First-principles data

At the a learned potential level, glassy Si-O-N (N/(N+O) = 0.05) shows a volumetric mass density of 2.272 g/cm3, a number density (ρ_N) of 68.33 atoms/nm³ and a mean cationic coordination number of 3.999.